Computed values

Mn3Pt7 (C2/m) by PBEsol -> mean density of states in a window of roughly ±0.2 eV centred on EF 0.862 states/eV per atom, spin polarisation in the vicinity of the Fermi level 35.80 %, max. atomic spin moment ms 3.704 μB
Zr2N2Te (P-3m1), +1.5% uniaxial strain along [11-20], other dimensions held by PBEsol -> mean density of states in a window of roughly ±0.2 eV centred on EF 0.141 states/eV per atom, strain energy Es 2.661 meV atom⁻¹, tension-positive uniaxial stress 3.504 GPa